Simulation summary

| formula | space group | method | remark | result | measured |
|---|---|---|---|---|---|
| orthorhombic Cd2HgSSe2 | Imm2 | Stillinger-Weber (force field) | - | isotropic shear modulus μ (Hill approximation) 29.10 GPa; Hill Young's modulus EH 74.53 GPa; Poisson's ratio from the Hill-averaged bulk and shear moduli 0.281; polycrystalline P-wave velocity 3.876 km s⁻¹; shear sound speed (polycrystalline) 2.141 km s⁻¹; Debye temperature from elastic constants 237.2 K | - |
| rhombohedral In2AlGaS6 | R3 | PET-OMAD-S (machine-learned potential) | - | isotropic shear modulus μ (Hill approximation) 30.99 GPa; Hill Young's modulus EH 83.04 GPa; frequency of the highest optical mode at Γ in the computed cell 359.9 1/cm; mixing energy relative to InGaS3 and InAlS3 in the R32 structure -0.343 meV/atom; Poisson's ratio from the Hill-averaged bulk and shear moduli 0.340; polycrystalline P-wave velocity 5.405 km s⁻¹ | - |
| tetragonal Co2Cu | I4/mmm | SevenNet-l3i5 (machine-learned potential) | - | isotropic shear modulus μ (Hill approximation) 67.62 GPa; Hill Young's modulus EH 181.5 GPa; C11 327.7 GPa; C12 75.17 GPa; C13 170.0 GPa; C33 240.5 GPa | - |
| orthorhombic Zn4SSeTe2 | Amm2 | PET-OMat-S (machine-learned potential) | - | isotropic shear modulus μ (Hill approximation) 24.60 GPa; Hill Young's modulus EH 63.51 GPa | - |
| monoclinic In4AlGaSe3S3 | Cm | PET-OMat-S+D3(BJ) (machine-learned potential) | - | isotropic shear modulus μ (Hill approximation) 15.50 GPa; Hill Young's modulus EH 39.28 GPa; frequency of the highest optical mode at Γ in the computed cell 366.9 1/cm; mixing energy relative to In4Ga2Se3S3 and In4Al2Se3S3 in the Cm structure -9.452 meV/atom; Poisson's ratio from the Hill-averaged bulk and shear moduli 0.268 | - |
| orthorhombic Mg2Zn2SiGeO8 | Imm2 | SevenNet-0 (machine-learned potential) | - | isotropic shear modulus μ (Hill approximation) 80.44 GPa; Hill Young's modulus EH 208.7 GPa; frequency of the highest optical mode at Γ in the computed cell 767.4 1/cm; mixing energy relative to MgZnSiO4 and MgZnGeO4 in the Imma structure 2.345 meV/atom; Poisson's ratio from the Hill-averaged bulk and shear moduli 0.297; polycrystalline P-wave velocity 7.674 km s⁻¹ | - |
| cubic Ge3As4 | P-43m | DFT (r2SCAN) | - | isotropic shear modulus μ (Hill approximation) 35.62 GPa; Hill Young's modulus EH 88.01 GPa; C11 91.43 GPa; C12 37.47 GPa; C44 42.89 GPa; Poisson's ratio from the Hill-averaged bulk and shear moduli 0.235 | - |
| Y3LuHf8Zr4 | P-6m2 | MACE-MPA-0 (machine-learned potential) | - | isotropic shear modulus μ (Hill approximation) 38.60 GPa; Hill Young's modulus EH 99.70 GPa; C11 137.5 GPa; C12 65.55 GPa; C13 46.64 GPa; C33 127.6 GPa | - |
| monoclinic Bi2Sb2Se3Te2S | Pm | PET-MAD-S 1.6+D3(BJ) (machine-learned potential) | - | isotropic shear modulus μ (Hill approximation) 19.97 GPa; Hill Young's modulus EH 50.38 GPa; frequency of the highest optical mode at Γ in the computed cell 191.0 1/cm; mixing energy relative to Bi2Sb2Se3Te3 and Bi2Sb2Se3S3 in the Pm structure -12.30 meV/atom; Poisson's ratio from the Hill-averaged bulk and shear moduli 0.262 | - |
| rhombohedral Ga2S3 (gallium sesquisulfide) | R-3c | DFT-PBE | - | isotropic shear modulus μ (Hill approximation) 26.83 GPa; Hill Young's modulus EH 72.72 GPa; C11 137.5 GPa; C12 76.77 GPa; C13 45.81 GPa; C33 144.1 GPa | - |
| LaSi2NbO8 | I-4m2 | SevenNet-l3i5 (machine-learned potential) | - | isotropic shear modulus μ (Hill approximation) 52.60 GPa; Hill Young's modulus EH 142.7 GPa; C11 280.0 GPa; C12 53.36 GPa; C13 120.3 GPa; C33 386.2 GPa | - |
| Al2AsP | P4/mmm | PET-OMat-S (machine-learned potential) | - | isotropic shear modulus μ (Hill approximation) 45.64 GPa; Hill Young's modulus EH 118.3 GPa; mixing energy relative to AlAs and AlP in the Fm-3m structure 18.54 meV/atom; Poisson's ratio from the Hill-averaged bulk and shear moduli 0.296; polycrystalline P-wave velocity 6.448 km s⁻¹; shear sound speed (polycrystalline) 3.471 km s⁻¹ | - |
| orthorhombic GaAl2N3 | Cmc2_1 | DFT-PBEsol | - | isotropic shear modulus μ (Hill approximation) 114.4 GPa; Hill Young's modulus EH 287.6 GPa; Poisson's ratio from the Hill-averaged bulk and shear moduli 0.257; HV (empirical estimate) 17.27 GPa; polycrystalline P-wave velocity 9.061 km s⁻¹; shear sound speed (polycrystalline) 5.182 km s⁻¹ | - |
| In2Al3As4Sb | R3m | PET-OMat-S (machine-learned potential) | - | isotropic shear modulus μ (Hill approximation) 29.60 GPa; Hill Young's modulus EH 75.18 GPa; C11 97.58 GPa; C12 34.43 GPa; C13 29.27 GPa; C33 108.9 GPa | - |
| monoclinic InGa5AsP2Sb3 | Cm | SevenNet-l3i5 (machine-learned potential) | - | isotropic shear modulus μ (Hill approximation) 26.19 GPa; Hill Young's modulus EH 66.74 GPa; frequency of the highest optical mode at Γ in the computed cell 331.1 1/cm; mixing energy relative to InGa5As3Sb3 and InGa5P3Sb3 in the Cm structure -3.034 meV/atom | - |
| hexagonal TiSiC2 | P6_3mc | PET-OMAD-S (machine-learned potential) | - | isotropic shear modulus μ (Hill approximation) 78.54 GPa; Hill Young's modulus EH 205.6 GPa; C11 318.7 GPa; C12 114.1 GPa; C13 103.2 GPa; C33 336.9 GPa | - |
| HfScW2VMo | Cm | PET-MAD-S 1.6 (machine-learned potential) | - | isotropic shear modulus μ (Hill approximation) 71.44 GPa; Hill Young's modulus EH 186.8 GPa; frequency of the highest optical mode at Γ in the computed cell 311.5 1/cm; mixing energy relative to HfScW2Mo2 and HfScW2V2 in the Imm2 structure -18.96 meV/atom; Poisson's ratio from the Hill-averaged bulk and shear moduli 0.307; polycrystalline P-wave velocity 4.725 km s⁻¹ | - |
| monoclinic HfPtS2Se2 | Pm | MACE-MPA-0+D3(BJ) (machine-learned potential) | - | isotropic shear modulus μ (Hill approximation) 17.93 GPa; Hill Young's modulus EH 46.62 GPa; Poisson's ratio from the Hill-averaged bulk and shear moduli 0.300 | - |
| PtAu | P4/mmm | EAM (force field) | - | isotropic shear modulus μ (Hill approximation) 40.98 GPa; Hill Young's modulus EH 115.0 GPa; ΔH_mix from the Fm-3m end members Pt and Au 47.12 meV/atom; Poisson's ratio from the Hill-averaged bulk and shear moduli 0.403; polycrystalline P-wave velocity 3.634 km s⁻¹; shear sound speed (polycrystalline) 1.465 km s⁻¹ | - |
| orthorhombic Ti3VCN | Imm2 | PET-OMAD-S (machine-learned potential) | - | isotropic shear modulus μ (Hill approximation) 101.9 GPa; Hill Young's modulus EH 254.8 GPa; Poisson's ratio from the Hill-averaged bulk and shear moduli 0.250; polycrystalline P-wave velocity 7.806 km s⁻¹; shear sound speed (polycrystalline) 4.504 km s⁻¹; Debye temperature from elastic constants 647.6 K | - |
| monoclinic GaAlInP2As | Cm | MACE-MPA-0 (machine-learned potential) | - | isotropic shear modulus μ (Hill approximation) 34.07 GPa; Hill Young's modulus EH 88.50 GPa; frequency of the highest optical mode at Γ in the computed cell 403.8 1/cm; mixing energy relative to GaAl2P2As and GaIn2P2As in the Cm structure 17.67 meV/atom; Poisson's ratio from the Hill-averaged bulk and shear moduli 0.299; HV (empirical estimate) 5.144 GPa | - |
| CoPtNi | P4/nmm | EAM (force field) | - | isotropic shear modulus μ (Hill approximation) 56.40 GPa; Hill Young's modulus EH 154.1 GPa; C11 292.0 GPa; C12 138.5 GPa; C13 175.1 GPa; C33 196.1 GPa | - |
| zinc-blende cadmium selenide | F-43m | PET-MAD-S 1.6 (machine-learned potential) | - | isotropic shear modulus μ (Hill approximation) 15.21 GPa; Hill Young's modulus EH 41.27 GPa; C11 60.05 GPa; C12 42.17 GPa; C44 21.70 GPa; frequency of the highest optical mode at Γ in the computed cell 176.5 1/cm | CdSe (F-43m): Young's modulus 53 GPa (film, on GaSb (211)B substrate, nanoindentation); CdSe (P63mc): shear modulus 15 GPa (polycrystal, 298 K) |
| tetragonal Hf5TiN6 | P4/mmm | PET-MAD-S 1.6 (machine-learned potential) | - | isotropic shear modulus μ (Hill approximation) 131.9 GPa; Hill Young's modulus EH 332.2 GPa; C11 403.7 GPa; C12 210.5 GPa; C13 90.49 GPa; C33 482.0 GPa | - |
| monoclinic ZrTiSi2 | P2_1/m | PET-MAD-S 1.6 (machine-learned potential) | - | isotropic shear modulus μ (Hill approximation) 93.66 GPa; Hill Young's modulus EH 227.8 GPa | - |
| monoclinic TaNbTiVO8 | Cm | SevenNet-l3i5 (machine-learned potential) | - | isotropic shear modulus μ (Hill approximation) 46.10 GPa; Hill Young's modulus EH 125.2 GPa; frequency of the highest optical mode at Γ in the computed cell 862.3 1/cm; mixing energy relative to Nb2TiVO8 and Ta2TiVO8 in the Cm structure -0.850 meV/atom | - |
| rhombohedral BiSbSTe2 | R3m | PET-OMAD-S+D3(BJ) (machine-learned potential) | - | isotropic shear modulus μ (Hill approximation) 23.84 GPa; Hill Young's modulus EH 61.59 GPa; C11 85.97 GPa; C12 29.47 GPa; C13 37.94 GPa; C33 63.10 GPa | - |
| orthorhombic Cd3ZnTe2Se2 | Cmm2 | Stillinger-Weber (force field) | - | isotropic shear modulus μ (Hill approximation) 25.10 GPa; Hill Young's modulus EH 64.79 GPa; frequency of the highest optical mode at Γ in the computed cell 286.2 1/cm | - |
| rhombohedral Al2InGaO6 | R3 | SevenNet-l3i5+D3(BJ) (machine-learned potential) | - | isotropic shear modulus μ (Hill approximation) 103.7 GPa; Hill Young's modulus EH 265.3 GPa; frequency of the highest optical mode at Γ in the computed cell 698.9 1/cm; mixing energy relative to AlGaO3 and AlInO3 in the R3c structure 16.11 meV/atom; Poisson's ratio from the Hill-averaged bulk and shear moduli 0.279; polycrystalline P-wave velocity 7.734 km s⁻¹ | - |
| tetragonal Co2PtAl | I4/mmm | PET-OMat-S (machine-learned potential) | - | isotropic shear modulus μ (Hill approximation) 57.32 GPa; Hill Young's modulus EH 154.2 GPa; C11 240.7 GPa; C12 183.4 GPa; C13 138.7 GPa; C33 165.7 GPa | - |
| tetragonal CdHgTe2 | P-4m2 | PET-MAD-S 1.6 (machine-learned potential) | - | isotropic shear modulus μ (Hill approximation) 9.09 GPa; Hill Young's modulus EH 25.27 GPa; mixing energy relative to CdTe and HgTe in the F-43m structure 0.851 meV/atom; Poisson's ratio from the Hill-averaged bulk and shear moduli 0.389; polycrystalline P-wave velocity 2.744 km s⁻¹; shear sound speed (polycrystalline) 1.168 km s⁻¹ | - |
| orthorhombic Zn2Zr4NiPdIn2 | Amm2 | SevenNet-l3i5 (machine-learned potential) | doubtful: it relaxed to a cell whose proportions differ from the given one's by over 8% | isotropic shear modulus μ (Hill approximation) 22.11 GPa; Hill Young's modulus EH 61.66 GPa; frequency of the highest optical mode at Γ in the computed cell 220.2 1/cm; Poisson's ratio from the Hill-averaged bulk and shear moduli 0.394; polycrystalline P-wave velocity 4.050 km s⁻¹; shear sound speed (polycrystalline) 1.692 km s⁻¹ | - |